| Compound | Symmetry | Functional | Shear modulus of elasticity [GPa] | Young's modulus of elasticity [GPa] |
|---|---|---|---|---|
| LuCd3 | Cmcm | r²SCAN | 31.8 | 82 |
| SrHg | Fd-3m | r²SCAN | 14 | 36 |
| YNiSi3 | Cmmm | r²SCAN | 94 | 227 |
| MoPdP8 | P-31c | r²SCAN | 106 | 257 |
| Ti2FeIr4Zn | P4/mmm | r²SCAN | 84 | 225 |
| DyMg8 | P-3m1 | GGA-PBE | 10 | 28 |
| Ta5W2Re2Sn | R-3m | r²SCAN | 115 | 300 |
| ilmenite-type magnesium titanate | - | r2SCAN+rVV10 | 97 | 247 |
| Co2ZrAl | Fm-3m | r²SCAN | 98 | 242 |
| FeCrO2(OH)2 | P21/c | r²SCAN | 111 | 276 |
| YB3O6 | R3 | r²SCAN | 100 | 254 |
| TlSbSe2 | P-1 | r2SCAN+rVV10 | 11 | 28 |